We ran r²SCAN+rVV10 on zinc blende AlN co-doped with 16.7% Be and 16.7% Ge on the cation sites (fully relaxed, single Al₃₂Be₈Ge₈N₄₈ SQS) (remark: not checked against measurements) and found that its a lattice parameter is 4.316 Å.
When layered hexagonal GaN alloyed with Gd (33.3% of the cation sublattice), flat layers imposed (epitaxially strained to the (0001) plane of the wurtzite phase at -1% biaxial strain, single Ga₃₂Gd₁₆N₄₈ SQS) is calculated with r²SCAN+rVV10 (remark: not checked against measurements), the a lattice parameter is 3.370 Å and the lattice parameter c is 5.558 Å.
When zinc blende ZnO with Ga on 8.33% of the cation sites and compensating vacancies on 4.17% of the cation sites (stress-free, one quasi-random Zn42Ga4O48 cell) is calculated with GGA-PBEsol, the a lattice parameter is 4.545 Å.
When layered hexagonal GaN alloyed with Lu (33.3% of the cation sublattice), flat layers imposed (epitaxially strained to the (0001) plane of the wurtzite phase at -2% biaxial strain, single Ga₃₂Lu₁₆N₄₈ SQS) is calculated with r²SCAN+rVV10 (remark: not checked against measurements), the a lattice parameter is 3.291 Å and the lattice parameter c is 5.430 Å.
When zinc blende GaN co-doped with 4.17% Li and 4.17% Nb on the cation sites (fully relaxed, single Ga₄₄Li₂Nb₂N₄₈ SQS) is calculated with DFT-LDA (remark: not checked against measurements), the a lattice parameter is 4.474 Å.
When layered hexagonal GaN alloyed with In (16.7% of the cation sublattice), flat layers imposed (epitaxially strained to the (0001) plane of the wurtzite phase at 0% biaxial strain, single Ga₄₀In₈N₄₈ SQS) is calculated with r²SCAN (remark: not checked against measurements), the a lattice parameter is 3.244 Å and the lattice parameter c is 5.253 Å.
We ran r²SCAN+rVV10 on zinc blende Al₀.₆₇Sc₀.₃₃N co-doped with 4.17% Ca and 4.17% Ti on the cation sites (fully relaxed, single Al₂₈Sc₁₆Ti₂Ca₂N₄₈ SQS) (remark: not checked against measurements) and found that its a lattice parameter is 4.574 Å.
We ran r²SCAN+rVV10 on perovskite-type CaTiO₃ co-doped on the Ti sublattice with 1 Mg and 2 Nb per 8 formula units (lowest-energy config. found, stress = 0, SG P1, pseudocubic a ≤ b ≤ c) (remark: not checked against measurements) and found that its unit cell parameter a is 3.830 Å, its b lattice parameter is 3.841 Å, its c is 3.858 Å, its V/Z is 56.73 Å³, its average M–X–M angle between connected octahedra is 152.4 deg and its maximum absolute deviation of the lattice angles α, β, γ from 90° is 1.3 deg.